DFT results

When Nd28C2O41 (space group P3) is calculated with hybrid DFT (HSE06) (remark: 4f levels left out), the theoretical band gap is 4.59 eV.

We ran r2SCAN+U on KCo5O8 (potassium cobalt oxide) (space group P2_1/m) (no spin) and found that its formation energy is -1.21 eV per atom.

We ran hybrid DFT (HSE06) on Mg9Ni6Ga4O21 (magnesium nickel gallium oxide) (space group Cm) and found that its largest atomic moment is 1.69 μB, its magnetisation is 0.00 T and its lead of parallel spins over the best other order is -37 meV per magnetic atom.

We ran r2SCAN+rVV10 on ordered Sr0.5Ca0.5I2 (space group P2/c) and found that its density is 4.07 g/cm³, its energy above competing phases is 33 meV/atom and its cohesive energy is 3.53 eV/atom.

When the TiGeTe (001) surface (space group P4/nmm) (slab: large) is calculated with the study of adsorption in BEEF-vdW (on RPBE's structures), the spread of the adsorption energy of Cl over BEEF-vdW's ensemble is 0.14 eV.

When Ti15TeO32 (space group P1) is calculated with DFT (r2SCAN), the formation energy is -3.15 eV per atom.

We ran DFT (r2SCAN) on Er2NiRuSn2SiTe (space group P4/nmm) and found that its mean surface energy of the equilibrium shape is 0.72 J/m², its share of the equilibrium shape on its main form of face is 55 %, its flatness of the equilibrium shape is 2.79, its elongation of the equilibrium shape is 1, its sphericity of the equilibrium shape is 0.77 and its formation energy of a 5 nm particle is -0.712 eV per atom.

We ran r2SCAN, without spin-orbit coupling, averaged at 300 K, over all directions on Ba12Zn11PdZr2S28 (space group Fmm2) and found that its mean hole mass is 16.37 mₑ.

We ran r2SCAN+rVV10 on Ca2TiO4 (calcium titanium oxide) (space group I4/mmm) and found that its volume is 12.3 Å³ per atom.

We ran r2SCAN+rVV10 on the (0001) surface plane of CeThO4 (cerium thorium oxide) (space group P-3m1) and found that its surface energy is 0.61 J/m².

We ran r2SCAN+D4 on ZnMo6S14Cl10 (space group R3m) and found that its volume is 25.4 Å³ per atom.

We ran hybrid DFT (HSE06) on Cs3(CO3)Cl (space group R-3c) and found that its theoretical band gap is 5.11 eV.

When Ta2CN (space group P4/mmm) is calculated with DFT (r2SCAN), the net magnetic moment is 0.00 μB per atom.

We ran G0W0 from HSE06 with spin-orbit coupling on ZnInAsTe (space group Pmn21) (start: HSE06) and found that its theoretical band gap is 1.31 eV.

We ran DFT (r2SCAN) on the (010) surface plane of PdRuO4 (palladium ruthenium oxide) (space group Cmmm) and found that its surface energy is 0.90 J/m².

When W5ReSi12 (tungsten rhenium silicide) (space group P2/m) is calculated with DFT (r2SCAN), the net magnetic moment is 0.00 μB per atom.

We ran r2SCAN+rVV10 on Cs2CaZrO4 (space group Pbcm) (no spin) and found that its volume is 17.4 Å³ per atom.

We ran r2SCAN+rVV10 on ordered K0.5Na0.5Nd2Co2Si2 (space group P4mm) (remark: 4f moments left out) and found that its largest atomic moment is 0.79 μB, its magnetisation is 0.00 T, its size of the spin polarisation at Fermi level is 0.00 % and its lead of parallel spins over the best other order is -9 meV per magnetic atom.

We ran DFT (r2SCAN) on Ba4Ge3O10 (space group C2) and found that its volume is 16.8 Å³ per atom.

As measured, FeSiO3 (orthopyroxene, Pbca) has a density of 4 g/cm³ (298 K). When C2/c ferrous metasilicate clinopyroxene is calculated with r2SCAN+U, the density is 3.93 g/cm³ and the energy above competing phases is 3 meV/atom.

We ran DFT (r2SCAN) on MgWO4·H2O (space group P-1) and found that its density is 4.80 g/cm³, its energy above competing phases is 35 meV/atom and its cohesive energy is 5.26 eV/atom.

We ran hybrid DFT (HSE06) on AgZn14Hf13O42 (silver zinc hafnium oxide) (space group P1) and found that its formation energy is -2.53 eV per atom.

We ran r2SCAN+rVV10 on InGa3S5 (indium gallium sulfide) (space group P2_1) and found that its formation energy is -0.74 eV per atom.

We ran DFT (r2SCAN) on Ca2Ag3AuZr2O8 (space group P2) (remark: with spin-orbit coupling) and found that its energy above competing phases is 36 meV/atom.